First-principles data

InAl2GaO6 in R3, neutral In vacancy, 40-atom cell by r²SCAN -> mean outward displacement of first-shell atoms from the defect site 0.091 Å, maximum displacement of a host atom from its unrelaxed position 0.236 Å
ordered W0.5Mo0.5Te2 in P-6m2, hexagonal, neutral Te on the W site, supercell of 24 atoms by rev-vdW-DF2 -> mean outward displacement of first-shell atoms from the defect site 0.286 Å, maximum displacement of a host atom from its unrelaxed position 0.668 Å
ordered Sn0.5Ge0.5Se2 in P-3m1, trigonal, neutral Se vacancy (next to 3 Ge), supercell of 24 atoms by r²SCAN+D3(BJ) -> mean outward displacement of first-shell atoms from the defect site 0.139 Å, maximum displacement of a host atom from its unrelaxed position 0.141 Å
ordered W0.5Mo0.5B2 in R3m, rhombohedral, neutral Mo vacancy, supercell of 24 atoms by LDA -> mean outward displacement of first-shell atoms from the defect site -0.032 Å, maximum displacement of a host atom from its unrelaxed position 0.054 Å
ordered AlSe0.5S0.5 in P-6m2, hexagonal, neutral Al on the S site, supercell of 32 atoms by PBE+D3(BJ) -> mean outward displacement of first-shell atoms from the defect site 0.360 Å, maximum displacement of a host atom from its unrelaxed position 0.423 Å
MgZn2O3 in P2_1, monoclinic, neutral Mg vacancy, supercell of 24 atoms by PBE -> mean outward displacement of first-shell atoms from the defect site 0.223 Å, maximum displacement of a host atom from its unrelaxed position 0.256 Å
ordered W0.75Mo0.25Se2 in Pmm2, orthorhombic, neutral W vacancy (site 2 of 3), supercell of 24 atoms by PBE+D3(BJ) -> mean outward displacement of first-shell atoms from the defect site -0.036 Å, maximum displacement of a host atom from its unrelaxed position 0.056 Å
LiRhAl2 in Fm-3m, cubic, neutral Al on the Rh site, supercell of 32 atoms by r²SCAN -> mean outward displacement of first-shell atoms from the defect site 0.094 Å, maximum displacement of a host atom from its unrelaxed position 0.094 Å
ZnAl2 in P-3m1, trigonal, neutral Zn vacancy, supercell of 24 atoms by PBEsol -> mean outward displacement of first-shell atoms from the defect site -0.041 Å, maximum displacement of a host atom from its unrelaxed position 0.088 Å
alpha-WO3 in P4/nmm, tetragonal, neutral W vacancy, supercell of 32 atoms by r²SCAN -> mean outward displacement of first-shell atoms from the defect site -0.095 Å, maximum displacement of a host atom from its unrelaxed position 0.870 Å
TiHfCN in P4/mmm, tetragonal, neutral N vacancy, supercell of 32 atoms by PBEsol -> mean outward displacement of first-shell atoms from the defect site 0.128 Å, maximum displacement of a host atom from its unrelaxed position 0.154 Å
Pb2TiSnO6 in Amm2, orthorhombic, neutral O vacancy (site 5 of 5), supercell of 30 atoms by PBEsol -> mean outward displacement of first-shell atoms from the defect site -0.341 Å, maximum displacement of a host atom from its unrelaxed position 0.654 Å